Calculated properties

Crystal & Symmetry & Method & Result \\
\hline
monoclinic Cs$_2$Pr$_2$NpSe$_6$ & No. 12 & r2SCAN+rVV10 & hole effective mass along the b axis 1.9 mₑ; m$_h$* (∥ a) 5.4 mₑ \\
triclinic PbIn2UBr8 & P-1 & r2SCAN+U & hole mass m$_h$ at 18 degrees from [111] 1.9 mₑ; hole mass m$_h$ at 24 degrees from [01$\bar{1}$] 2.2 mₑ; hole mass m$_h$ at 14 degrees from [10$\bar{1}$] 7.3 mₑ \\
hexagonal UHBr$_2$ & No. 194 & r2SCAN+rVV10 & hole eff. mass (ab plane) 8.1 mₑ \\
triclinic Hf$_7$SiO$_{16}$ & No. 2 & r2SCAN & hole mass m$_h$ at 19 degrees from [110] 1.8 mₑ; hole mass m$_h$ at 14 degrees from [011] 13 mₑ; hole mass m$_h$ at 11 degrees from [1$\bar{1}$1] 21 mₑ \\
Mg14MnVO16 & P4/mmm & r2SCAN+U & m$_h$* (∥ c) 33 mₑ \\
orthorhombic Y$_3$TaO$_7$ & No. 63 & r2SCAN & m$_h$* (∥ a) 1.0 mₑ; m$_h$* (∥ c) 2.8 mₑ; hole effective mass along the b axis 2.9 mₑ \\
SrPmAgS3 & P21/m & r2SCAN & hole effective mass along the b axis 0.46 mₑ; hole mass 7° off the bc-plane normal 8.5 mₑ; effective hole mass along a direction tilted 7° from the c axis 29 mₑ \\
LiTbTe2 & P-3m1 & r2SCAN+rVV10 & hole eff. mass (ab plane) 0.31 mₑ; m$_h$* (∥ c) 2.0 mₑ \\